Simulation summary

## bare Cu(111), reaction [C2H3O2]* + Hf(MeCp)2Me(OMe) → Me* + [C2H3O2]Hf(MeCp)2(OMe)* (Hf(MeCp)2Me(OMe) = methoxo(methyl)bis(methylcyclopentadienyl)hafnium) at a full inhibitor layer of acetic acid (bound by AcOH → C2H3O2* + ½ H2; 6.7 per nm²), 1.48 nm² cell
r2SCAN+rVV10 results
remark: an unconfirmed saddle
q_Bader of the reacting Cu atom at the transition state: 0.39 e
q_Bader of the reacting O atom at the transition state: -1.30 e
q_Bader of the reacting Hf atom at the transition state: 2.38 e
q_Bader of the reacting C atom at the transition state: -0.49 e